Calculated properties

When Ag1 Al3 Cu2 (P-3m1) is calculated with hybrid DFT (HSE06), the E_form is -0.04 eV/atom. We ran r2SCAN+D4 on In1 S3 Si1 (P-31m) and found that its E_form is -0.80 eV/atom. We ran hybrid DFT (HSE06) on Mg1 Pd1 Zn2 (P4/mmm) and found that its E_form is -0.46 eV/atom. When Ag1 Ni1 Zr2 (Fm-3m) is calculated with DFT (PBEsol), the E_form is -0.11 eV/atom. We ran AM05 on ordered Zn0.4Cd0.6S0.6Se0.4 (R3m) (remark: doubtful: it includes the strain energy of another functional's geometry) and found that its E_form is -0.58 eV/atom. We ran DFT (PBEsol) on F6 Fe1 In1 Pb1 (P3m1) and found that its E_form is -2.05 eV/atom. When Ba1 Cl1 P1 Sr1 (R3m) is calculated with DFT (PBEsol), the E_form is -1.70 eV/atom. We ran DFT (r2SCAN) on CoPtCu (Imm2) and found that its E_form is -0.07 eV/atom. When Ag5 Pt1 (P4/mmm) is calculated with SCAN (remark: doubtful: it includes the strain energy of another functional's geometry), the E_form is 0.00 eV/atom. We ran DFT (PBEsol) on Hf4C2SiSn (P-6m2) and found that its E_form is -0.86 eV/atom. We ran hybrid DFT (HSE06) on Cu1 Sc1 Y1 (P4/nmm) and found that its E_form is -0.16 eV/atom. When Co1 Ni3 (R-3m) is calculated with OFR2 (remark: doubtful: it includes the strain energy of another functional's geometry), the E_form is 0.00 eV/atom. When As2 Mg1 O6 (P-31m) is calculated with MS-PBEl, the E_form is -1.58 eV/atom. We ran SOGGA on ordered In0.75Al0.25P0.5As0.5 (Pmm2) and found that its E_form is -0.20 eV/atom. When Ga1 H1 P1 Rb1 (P3m1) is calculated with DFT-LDA, the E_form is -0.48 eV/atom. We ran DFT (r2SCAN) on Cu1 Ge1 Hf1 Si1 (P4/nmm) and found that its E_form is -0.45 eV/atom.